Simulation summary

According to rev-vdW-DF2, Hf5Pb (Cmmm) (on the lattice of Nb5Pb) has a density of states within about 0.2 eV of the Fermi level of 1.234 states/eV per atom.
According to hybrid DFT (HSE06), MoAs2 (C2/m) (+2.4% biaxial strain in the (001) plane) has a density of states within about 0.2 eV of the Fermi level of 0.280 states/eV per atom.